Calculated properties

[Boltzmann equation in r²SCAN+U] cubic NiMg₃O₄ [Pm3̄m] (remark: without scattering by spins): ratio of κph along the most conductive direction to that along the least conductive (300 K, Boltzmann equation, r²SCAN+U) = 1.00, r2SCAN+U phonon thermal conductivity at 300 K in the direction of poorest heat conduction = 38.1 W/(m·K), directionally averaged κL at 300 K (BTE, r2SCAN+U) = 38.13 W/(m·K)
[Boltzmann equation in r²SCAN+U] spiroffite-type Co₂Te₃O₈ (remark: without scattering by spins): ratio of κph along the most conductive direction to that along the least conductive (300 K, Boltzmann equation, r²SCAN+U) = 1.28, r2SCAN+U phonon thermal conductivity at 300 K in the direction of poorest heat conduction = 2.37 W/(m·K), directionally averaged κL at 300 K (BTE, r2SCAN+U) = 2.62 W/(m·K)
[Boltzmann equation in r²SCAN+U] CuGaF6 [R-3] (remark: without scattering by spins): ratio of κph along the most conductive direction to that along the least conductive (300 K, Boltzmann equation, r²SCAN+U) = 1.47, κ_lat along the lowest-conductivity axis (T = 300 K, BTE, r²SCAN+U) = 12.07 W/(m·K), κl,avg at T = 300 K from r²SCAN+U = 13.96 W/(m·K)
[Boltzmann equation in r²SCAN+U] pyroxene CoSrGe₂O₆ (remark: without scattering by spins): ratio of κph along the most conductive direction to that along the least conductive (300 K, Boltzmann equation, r²SCAN+U) = 1.36, r2SCAN+U phonon thermal conductivity at 300 K in the direction of poorest heat conduction = 4.17 W/(m·K), directionally averaged κL at 300 K (BTE, r2SCAN+U) = 4.92 W/(m·K)
[Boltzmann equation in r²SCAN+U] Ti2V4O9 [P-3c1] (remark: without scattering by spins): ratio of κph along the most conductive direction to that along the least conductive (300 K, Boltzmann equation, r²SCAN+U) = 1.09, κ_lat along the lowest-conductivity axis (T = 300 K, BTE, r²SCAN+U) = 14.14 W/(m·K), κl,avg at T = 300 K from r²SCAN+U = 15.04 W/(m·K)
[Boltzmann equation in r²SCAN+U] rhombohedral NiGeF₆ [R3̄] (remark: without scattering by spins): ratio of κph along the most conductive direction to that along the least conductive (300 K, Boltzmann equation, r²SCAN+U) = 1.36, κ_lat along the lowest-conductivity axis (T = 300 K, BTE, r²SCAN+U) = 7.99 W/(m·K), κl,avg at T = 300 K from r²SCAN+U = 8.96 W/(m·K)
[Boltzmann equation in r²SCAN+U] monoclinic copper(II) orthovanadate [P2₁/c] (remark: without scattering by spins): ratio of κph along the most conductive direction to that along the least conductive (300 K, Boltzmann equation, r²SCAN+U) = 2.98, κ_lat along the lowest-conductivity axis (T = 300 K, BTE, r²SCAN+U) = 2.49 W/(m·K), κl,avg at T = 300 K from r²SCAN+U = 5.71 W/(m·K)
[Boltzmann equation in r²SCAN+U] Cu5O2(AsO4)2 [P-1] (remark: without scattering by spins): ratio of κph along the most conductive direction to that along the least conductive (300 K, Boltzmann equation, r²SCAN+U) = 2.73, κ_lat along the lowest-conductivity axis (T = 300 K, BTE, r²SCAN+U) = 1.52 W/(m·K), directionally averaged κL at 300 K (BTE, r2SCAN+U) = 2.84 W/(m·K), r2SCAN+U direction-averaged lattice thermal conductivity κL for 50 nm grains at 300 K = 1.9 W/(m·K)